DFT results

Compound; Symmetry; Method; Result
Mg3Sc(AsO4)(SO4)3; P-4m2; DFT-r2SCAN; "calculated density 3.58 g cm⁻³; signed distance to the hull of all other phases (positive above) 62 meV/atom; atomization energy per atom 4.91 eV/atom"
monoclinic CaCu5O23RuV6; P21; r²SCAN+U+rVV10; E_f -1.76 eV/atom